{"compound": "cubic ZnAl2Te4", "space_group": "Fd-3m, no. 227", "method": "HSE06 hybrid DFT", "remark": "doubtful: it includes the strain energy of another functional's geometry", "E_form [eV atom⁻¹]": -0.52}
{"compound": "Cd2Zn3Te5", "space_group": "R3m", "method": "PET-OMAD-S (machine-learned potential)", "remark": "without LO-TO splitting", "maximum zone-center phonon frequency (no LO-TO splitting) [cm⁻¹]": 194}